Calculated properties

## Pt (Fm-3m, #225), [011] step on the (100) surface, 1 ML high, unreconstructed
RPBE on rescaled PBEsol geometries results
remark: the same calculation in r2SCAN+rVV10 missed its lab check; not converged with the slab's thickness or the k-mesh; the unreconstructed terrace may be unstable against steps
line energy of an isolated step (extrapolated from terraces 4.2 to 15.2 Å wide): -10.4 meV/Å

## Ir (Fm-3m, #225), [001] step on the (110) surface, 1 ML high, unreconstructed
r²SCAN+rVV10 on rescaled PBEsol geometries results
remark: this method missed its lab check; not converged with the slab's thickness or the k-mesh
line energy of an isolated step (extrapolated from terraces 4.1 to 14.9 Å wide): 75.2 meV/Å